Simulation summary

| Formula | Symmetry | System | Method | VBM depth below vacuum [eV] |
|---|---|---|---|---|
| trigonal GeSi₇O₁₆ | P3₁21, #152 | (01-11) surface plane, terminated by 3 O, with O beneath, from the bulk band edges | HSE | 9.21 |
| monoclinic ZnSr₂AsN | P2₁/m, #11 | (001) surface plane, Sr-terminated, with As beneath, from the bulk band edges | HSE | 2.53 |
| Sr2Co(PO4)2 | P21/c | (100) surface, ending in O over Sr, from the bulk band edges | HSE | 6.04 |
| double perovskite barium manganese tungstate | - | (111) surface plane, terminated by a half layer of Mn, with BaO₃ beneath, from the bulk band edges | r2SCAN+U | 3.52 |